Zr₂GeSi₂ [#15] by DFT (PBEsol) -> N(E) within ~0.2 eV of E_F 0.340 states/eV per atom, G_H 54.04 GPa, polycrystalline Young's modulus (Hill) 142.5 GPa, Poisson's ratio (Hill) 0.319, polycrystalline P-wave velocity 5.767 km/s, aggregate shear-wave velocity V_S 2.974 km/s
BiCuSr [#109] by DFT-LDA -> N(E) within ~0.2 eV of E_F 0.315 states/eV per atom